First-principles data

formula & symmetry & system & method & remark & result \\
\hline
reaction NiCl2* + SiCl3* → NiCl* + SiCl4* on Ni/Si-terminated NiSi(010) (axes b < a < c) & - & - & RPBE//rev-vdW-DF2 & this method puts whole depositions too far uphill & reaction energy with each species adsorbed separately 0.29 eV \\
Mo3Si & Pm-3n & Cl at a vacancy trap on the Si sublattice, Cl neighboring 12 Mo, incl. Si vacancy formation, μ_Cl from Cl2(g), μ_Si from pure Si & PBEsol on rescaled r2SCAN geometries & not checked against measurements & E_sol (no ZPE) 4.83 eV; solution energy with zero-point vibrational energy (ZPVE) evaluated at the r2SCAN level 4.84 eV \\
inward diffusion of O at the Co/Si-terminated CoSi(100) surface & - & the most weakly bound atom of an adsorbed layer of 5.1 O atoms/nm² (4 per cell), with the others left on the surface, from its most stable site on the surface to that up to 2.15 Å deep & BEEF-vdW on rescaled rev-vdW-DF2 geometries & not checked against measurements; the saddle leads to a state with another adatom moved & energy barrier for the entire pathway, neglecting zero-point vibrational energy 1.89 eV \\
amorphous oxide with a metal composition of In:Ga:Zn = 1:2:1 & - & O atom (bonded to 1 In, 2 Ga and 1 Zn; 2.51 Å from the defect) at interstitial H (charge +1; as a hydroxyl; nearest metals Ga at 2.4 Å, Ga at 2.5 Å, Zn at 2.9 Å, In at 3.1 Å and Ga at 3.2 Å) & LAK on r2SCAN geometries & such values missed their lab check; a learned potential made the glass & ¹⁷O QCC (C_Q) -2.07 MHz \\